First-principles data

Q: What does rev-vdW-DF2 give for Cu2PbTe3 (space group #11)?
A: The D_calc is 7.51 g/cm³, the formation energy ΔE_cp relative to the most competing phases is 43 meV per atom and the DOS(E_F) is 0.42 per eV per atom.

Task: estimate the HSE06 hybrid DFT result for OsS2 (space group #58).
Answer: calculated E_g 0.8 eV
In the lab, OsS2 (pyrite, Pa-3) shows an optical gap of 2.0 eV (polycrystal).

Q: What does PBEsol, at 300 K with vibrations give for NaCu4P2 (space group P42/mnm)?
A: The vibrationally corrected PBEsol equilibrium volume at 300 K is 13.77 Å3/atom.

Task: estimate the PBEsol, for the best-conducting or the mean polarisation result for PtCaGe (space group #62) (wavelength: 633, thickness: 10).
Answer: lowest plasmon energy ħω_p (highest-conductivity or averaged polarization) 14.03 eV

Task: estimate the r2SCAN+D4 result for BiSbCl2 (space group C2/m).
Answer: calculated E_g 0.9 eV

Q: What does r2SCAN meta-GGA give for TlLi3K2O4 (space group #2)?
A: The D_calc is 4.44 g/cm³, the formation energy ΔE_cp relative to the most competing phases is 13 meV per atom and the cohesive energy of the solid is 3.54 eV atom⁻¹.

Q: What does r2SCAN meta-GGA give for NaMgPtH6 (space group F-43m)?
A: The D_calc is 5.19 g/cm³, the cohesive energy of the solid is 2.74 eV atom⁻¹ and the DOS(E_F) is 0.19 per eV per atom.

Task: estimate the r2SCAN meta-GGA result for NiW3B3 (space group #63).
Answer: D_calc 14.85 g/cm³, formation energy ΔE_cp relative to the most competing phases -8 meV per atom, cohesive energy of the solid 7.17 eV atom⁻¹ and DOS(E_F) 0.28 per eV per atom

Task: estimate the r2SCAN meta-GGA result for TiBiS2 (space group #166).
Answer: magnetic moment per atom 0.0 Bohr magnetons per atom

Q: What does r2SCAN+rVV10 give for HgSb2S4 (space group #12)?
A: The min. optical phonon freq. is 32 cm^-1, the highest optical phonon frequency for q → 0 including the nonanalytic term is 371 cm^-1 and the total bandwidth of hyperbolic dispersion is 239 cm^-1.

Q: What does HSE06 hybrid DFT give for AcRbO2 (space group #166)?
A: The magnetic moment per atom is 0.0 Bohr magnetons per atom.

Q: What does r2SCAN, of the electrons alone, at long wavelengths give for HfSeS (space group #156)?
A: The optical anisotropy Δn is 0.928 and the refr. index is 2.938.

Task: estimate the r2SCAN meta-GGA result for CsRb(OCN)2 (space group Pma2).
Answer: bulk modulus K 20 GPa

Task: estimate the HSE06, intrinsic part, bands filled at 300 K result for Au2SrSi2 (space group #139).
Answer: σ_SH (HSE06) 141 ħ/e S/cm and HSE06 spin Hall conductivity with spin polarization parallel to the spin current 163 ħ/e S/cm

Task: estimate the r2SCAN meta-GGA result for RuP8 (space group #12).
Answer: V/N 17 Å3/atom

Q: What does r2SCAN meta-GGA give for Heusler InPd2Sc?
A: The formation energy is -0.9 eV atom⁻¹.

Q: What does r2SCAN+rVV10 give for Y3La (space group #221)?
A: The calculated E_g is 0.0 eV.

Q: What does r2SCAN meta-GGA give for ThLiGeH (space group #187)?
A: The magnetic moment per atom is 0.0 Bohr magnetons per atom.

Q: What does r2SCAN meta-GGA give for IrO2 (space group P42/mnm)?
A: The D_calc is 11.70 g/cm³, the formation energy ΔE_cp relative to the most competing phases is -249 meV per atom, the cohesive energy of the solid is 5.22 eV atom⁻¹ and the DOS(E_F) is 0.47 per eV per atom.
Experiment gives it a density of 11.7 g/cm³ (tetragonal, 298 K) and a cohesive energy of 4.6736 eV per atom (tetragonal, 0 K).

Task: estimate the r2SCAN+rVV10 result for In4Rb (space group #139).
Answer: calculated E_g 0.0 eV

Q: What does r2SCAN meta-GGA give for zircon-type NbBO4?
A: The calculated smallest direct gap is 3.13 eV.

Q: What does r2SCAN+rVV10 give for LaAuSb (space group P63/mmc)?
A: The D_calc is 9.55 g/cm³, the formation energy ΔE_cp relative to the most competing phases is 92 meV per atom, the cohesive energy of the solid is 4.63 eV atom⁻¹ and the DOS(E_F) is 0.90 per eV per atom.

Task: estimate the r2SCAN meta-GGA result for PbCaBa2F8 (space group #123).
Answer: optical dielectric constant 2.49, min. optical phonon freq. 65 cm^-1 and maximum phonon frequency ω_max 369 cm^-1

Task: estimate the DFT (PBEsol) result for RhTc (space group #166).
Answer: formation energy 0.0 eV atom⁻¹